DFT results

Crystal & Space group & Functional & Result \\
\hline
Ti5Zn2C3 & R-3m & DFT (r2SCAN) & Bader volume averaged over Ti sites 9.6 Å^3; Bader volume averaged over Zn sites 21.7 Å^3; Bader volume averaged over C sites 12.9 Å^3 \\
Hf2IrGe & P21/m & DFT (r2SCAN) & Bader volume averaged over Hf sites 14.0 Å^3; Bader volume averaged over Ir sites 25.6 Å^3; Bader volume averaged over Ge sites 21.5 Å^3 \\
CsMgScSe₃ & P2₁/m, monoclinic & r2SCAN+rVV10 & Bader volume averaged over Cs sites 37.9 Å^3; Bader volume averaged over Mg sites 6.2 Å^3; Bader volume averaged over Sc sites 11.2 Å^3; Bader volume averaged over Se sites 39.6 Å^3 \\
SrZn₂GeSi & I4mm, tetragonal & DFT (r2SCAN) & Bader volume averaged over Sr sites 18.5 Å^3; Bader volume averaged over Zn sites 16.5 Å^3; Bader volume averaged over Ge sites 24.2 Å^3; Bader volume averaged over Si sites 22.4 Å^3 \\
InAtBr₂ & C2/m, monoclinic & r2SCAN+rVV10 & Bader volume averaged over In sites 16.6 Å^3; Bader volume averaged over At sites 48.9 Å^3; Bader volume averaged over Br sites 37.0 Å^3 \\
C₃H₆N₄O₅ & P2₁/c, monoclinic & r2SCAN+rVV10 & Bader volume averaged over C sites 6.6 Å^3; Bader volume averaged over H sites 5.0 Å^3; Bader volume averaged over O sites 15.0 Å^3; Bader volume averaged over N sites 8.1 Å^3 \\
LaMg₂In & P4/mmm, tetragonal & DFT (r2SCAN) & Bader volume averaged over La sites 27.5 Å^3; Bader volume averaged over Mg sites 19.1 Å^3; Bader volume averaged over In sites 43.8 Å^3 \\
Au₂Ga₂Bi & I4/mmm, tetragonal & DFT (r2SCAN) & Bader volume averaged over Au sites 23.2 Å^3; Bader volume averaged over Ga sites 14.8 Å^3; Bader volume averaged over Bi sites 25.7 Å^3 \\
Cu₃Hf₃S₈ & R3̄m, rhombohedral & DFT (r2SCAN) & Bader volume averaged over Cu sites 13.1 Å^3; Bader volume averaged over Hf sites 12.2 Å^3; Bader volume averaged over S sites 24.5 Å^3 \\
Ba₆RhAs₂I₃ & C2/m, monoclinic & r2SCAN+rVV10 & Bader volume averaged over Ba sites 30.2 Å^3; Bader volume averaged over Rh sites 39.9 Å^3; Bader volume averaged over As sites 46.3 Å^3; Bader volume averaged over I sites 54.2 Å^3 \\
CaMg6In6 & Immm & DFT (r2SCAN) & Bader volume averaged over Ca sites 16.7 Å^3; Bader volume averaged over Mg sites 8.1 Å^3; Bader volume averaged over In sites 41.3 Å^3 \\
InGa₈Al₂ & C2/m, monoclinic & DFT (r2SCAN) & Bader volume averaged over In sites 23.4 Å^3; Bader volume averaged over Ga sites 20.7 Å^3; Bader volume averaged over Al sites 13.5 Å^3 \\